Simulation summary

With HSE06 hybrid DFT, we obtain for Ag at the Ga position (Ag_{Ga}) in wurtzite GaN in #186 (charge +1, spin 3/2, about C3v symmetry, nucleus: Ga with 4 N at 1.94 to 1.95 Å, 6.1 Å from the atom with the most spin, mean of 6 alike) (remark: the isotropic part lacks core polarization) an isotropic hyperfine parameter a(⁶⁹Ga) of -2.16 MHz and an axial hyperfine coupling constant b of ⁶⁹Ga (with A∥ = a + 2b) of 0.18 MHz.